First-principles data

| formula | method | remark | formation energy per atom [eV/atom] |
|---|---|---|---|
| orthorhombic PdGe | DFT-LDA | doubtful: it includes the strain energy of another functional's geometry | -0.5 |